formula  space group  functional  shear modulus μ [GPa]  Young's modulus [GPa]
La2SnO2  I4/mmm  r²SCAN+rVV10  34  85
cubic vanadium telluride V$_{7}$Te  Pm$\bar{3}$, cubic  r²SCAN  95  242